Computed values

With py-sc-fermi, on r2SCAN+rVV10's energies with HSE06's band edges, we obtain for NaInSe2 in R-3m a log10 of the dissolved donor concentration in cm⁻³ of 19.0, a log₁₀ of the 300 K free-electron density in electrons per cubic centimeter of 18.2 and a depth of E_F below the CBM at 300 K of 0.06 eV.